Calculated properties

Within r2SCAN+rVV10, (Mg, Si)-codoped w-AlN with Mg on 4.17% and Si on 4.17% of cation sites (zero stress, single Al$_{44}$Mg$_{2}$Si$_{2}$N$_{48}$ SQS, homogeneous polarization switching via the nonpolar h-BN-like phase) (remark: not checked against measurements) is found to have a polarisation switching barrier of 231.6 meV per formula unit, a reaction energy of polarization switching, E$_{final}$ − E$_{initial}$, without dopant rearrangement of 0.9 meV per formula unit and a c-axis spontaneous polarization, half the polarization change on switching of 135.0 μC cm⁻². Within DFT-PBEsol, polar orthorhombic (Pca21) ZrO2 with In on 12.5% of the cation sites and Nb on 12.5% of the cation sites (stress-free, one quasi-random Zr24In4Nb4O64 cell, uniform polarization reversal with the polar and spacer layers swapping roles) (remark: not checked against measurements) is found to have a polarisation switching barrier of 36.6 meV per formula unit, a reaction energy of polarization switching, E$_{final}$ − E$_{initial}$, without dopant rearrangement of 1.0 meV per formula unit and a c-axis spontaneous polarization, half the polarization change on switching of 53.5 μC cm⁻². Sb-substituted polar orthorhombic HfO$_{2}$ with Sb on 18.8% of cation sites and 4.69% of the O sites vacant to compensate it (no applied stress, one quasirandom Hf$_{26}$Sb$_{6}$O$_{61}$ supercell, lowest-energy route found for polarity inversion of 32 f.u., path unconstrained) was studied in DFT (LDA) (remark: not checked against measurements), where its polarisation switching barrier equals 41.7 meV per formula unit. Gd-substituted polar orthorhombic ZrO$_{2}$ with Gd on 6.25% of cation sites and 1.56% of the O sites vacant to compensate it (biaxially strained (-1%) (001) film, single Zr$_{30}$Gd$_{2}$O$_{63}$ SQS, coherent polarization reversal by exchange of the polar and nonpolar spacer layers) was studied in r2SCAN+rVV10 (remark: not checked against measurements), where its polarisation switching barrier equals 23.8 meV per formula unit, its reaction energy of polarization switching, E$_{final}$ − E$_{initial}$, without dopant rearrangement equals 10.1 meV per formula unit and its c-axis spontaneous polarization, half the polarization change on switching equals 50.2 μC cm⁻². Within DFT (LDA), polar orthorhombic Hf$_{0.5}$Zr$_{0.5}$O$_{2}$ (space group 29) with a cation-site Ti fraction of 6.25% (biaxially strained (-3%) (001) film, single Hf$_{15}$Zr$_{15}$Ti$_{2}$O$_{64}$ SQS, coherent polarization reversal by exchange of the polar and nonpolar spacer layers) (remark: not checked against measurements) is found to have a polarisation switching barrier of 61.5 meV per formula unit, a reaction energy of polarization switching, E$_{final}$ − E$_{initial}$, without dopant rearrangement of 0.1 meV per formula unit and a c-axis spontaneous polarization, half the polarization change on switching of 66.5 μC cm⁻². w-GaN:Gd with Gd at 33.3% of cation sites (no applied stress, one quasirandom Ga$_{32}$Gd$_{16}$N$_{48}$ supercell, lowest-energy route found for polarity inversion of 48 f.u., path unconstrained) was studied in DFT-PBEsol (remark: not checked against measurements), where its polarisation switching barrier equals 47.6 meV per formula unit. Within DFT-r2SCAN, polar orthorhombic ZrO$_{2}$ (space group 29) with a cation-site Ti fraction of 6.25% ((111) layer, +2% biaxial strain, one quasi-random Zr$_{30}$Ti$_{2}$O$_{64}$ structure, lowest polarization-inversion path found with no constraint on the path, 32 formula units) (remark: not checked against measurements) is found to have a polarisation switching barrier of 10.9 meV per formula unit. Within DFT-r2SCAN, w-AlN:Er with Er at 41.7% of cation sites (zero stress, single Al$_{28}$Er$_{20}$N$_{48}$ SQS, homogeneous polarization switching via the nonpolar h-BN-like phase) (remark: not checked against measurements) is found to have a polarisation switching barrier of 162.8 meV per formula unit, a reaction energy of polarization switching, E$_{final}$ − E$_{initial}$, without dopant rearrangement of -7.0 meV per formula unit and a c-axis spontaneous polarization, half the polarization change on switching of 101.6 μC cm⁻².